According to r2SCAN, a (110) slab of Zr$_{2}$Pt$_{2}$GaBi (I$\bar{4}$2d) (thickness t = 11.2 Å) has an average distance from each atom to its closest neighbor of 2.642 Å, a film thickness t from the outermost nuclear positions of 9.684 Å and a closest atom–atom distance of 2.577 Å.
At the r2SCAN level, a (110) slab of Pd$_{3}$Ni$_{7}$ (C2/m) (thickness t = 10.4 Å) shows an average distance from each atom to its closest neighbor of 2.472 Å, a film thickness t from the outermost nuclear positions of 9.481 Å and a closest atom–atom distance of 2.411 Å.
According to r2SCAN, a (001) slab of TiBi$_{4}$ (C2/c) (thickness t = 9.0 Å) has an average distance from each atom to its closest neighbor of 2.861 Å, a film thickness t from the outermost nuclear positions of 8.457 Å and a closest atom–atom distance of 2.757 Å.
According to PBEsol, a (110) slab of CrRuIrGa (F$\bar{4}$3m) (thickness t = 8.4 Å) (remark: not the ground state) has an average distance from each atom to its closest neighbor of 2.505 Å, a film thickness t from the outermost nuclear positions of 6.878 Å and a closest atom–atom distance of 2.416 Å.
At the r2SCAN level, the (110) surface of Mg5IrPd4 (P4/mmm) (9.0 Å film) shows an average distance from each atom to its closest neighbor of 2.669 Å, a film thickness t from the outermost nuclear positions of 7.011 Å and a closest atom–atom distance of 2.594 Å.
According to HSE06, a (110) slab of orthorhombic Cu$_{2}$CdGeSe$_{4}$ (thickness t = 10.4 Å) has an average distance from each atom to its closest neighbor of 2.403 Å, a film thickness t from the outermost nuclear positions of 9.639 Å and a closest atom–atom distance of 2.323 Å.
According to r2SCAN, a (100) slab of Y$_{5}$SbBi$_{4}$ (I4/m) (thickness t = 9.8 Å) has an average distance from each atom to its closest neighbor of 3.048 Å, a film thickness t from the outermost nuclear positions of 9.336 Å and a closest atom–atom distance of 2.969 Å.
At the PBEsol level, a (001) film of AgNiO$_{2}$ (film thickness ~7 Å, plane indexed on the ordered lattice, Au replacing the outermost Ag atoms) shows an average distance from each atom to its closest neighbor of 1.899 Å, a thickness t measured between outermost atomic centres of 5.835 Å and a nearest-neighbor distance between a substituted site and the rest of the film of 2.054 Å.
At the PBEsol level, a (001) film of TaMo (about 11 Å thick ({110} on the underlying cubic axes), with Nb for the outermost Ta) shows an average distance from each atom to its closest neighbor of 2.702 Å, a thickness t measured between outermost atomic centres of 9.172 Å and a nearest-neighbor distance between a substituted site and the rest of the film of 2.757 Å.
According to HSE06, a (11$\bar{2}$0) slab of YAgS$_{2}$ (P3m1) (thickness t = 10.0 Å) has an average distance from each atom to its closest neighbor of 2.511 Å, a film thickness t from the outermost nuclear positions of 8.339 Å and a closest atom–atom distance of 2.371 Å.
At the PBEsol level, a (10$\bar{1}$0) slab of Ti$_{5}$Ta (P$\bar{6}$2m) (thickness t = 13.0 Å) shows an average distance from each atom to its closest neighbor of 2.775 Å, a film thickness t from the outermost nuclear positions of 11.63 Å and a closest atom–atom distance of 2.672 Å.
At the r2SCAN level, a (10$\bar{1}$0) slab of MgY$_{4}$Zn$_{2}$Al (R$\bar{3}$m) (thickness t = 5.9 Å) shows an average distance from each atom to its closest neighbor of 2.986 Å, a film thickness t from the outermost nuclear positions of 4.630 Å and a closest atom–atom distance of 2.886 Å.
At the PBEsol level, the (11-20) surface of NiCu3 (P-6m2) (6.2 Å film) shows an average distance from each atom to its closest neighbor of 2.409 Å, a film thickness t from the outermost nuclear positions of 4.890 Å and a closest atom–atom distance of 2.313 Å.
At the PBEsol level, a (010) film of Mg$_{2}$Zn$_{3}$Al$_{2}$ (film thickness ~10 Å, plane indexed on the ordered lattice, Hg replacing the outermost Mg atoms) shows an average distance from each atom to its closest neighbor of 2.772 Å, a thickness t measured between outermost atomic centres of 8.980 Å and a nearest-neighbor distance between a substituted site and the rest of the film of 2.794 Å.
At the r2SCAN level, a (100) slab of La$_{3}$Pd (Pnma) (thickness t = 10.8 Å) shows an average distance from each atom to its closest neighbor of 2.922 Å, a film thickness t from the outermost nuclear positions of 10.05 Å and a closest atom–atom distance of 2.786 Å.
According to PBEsol, a (100) slab of FeCoPd$_{2}$ (I4/mmm) (thickness t = 7.5 Å) has an average distance from each atom to its closest neighbor of 2.513 Å, a film thickness t from the outermost nuclear positions of 5.650 Å and a closest atom–atom distance of 2.451 Å.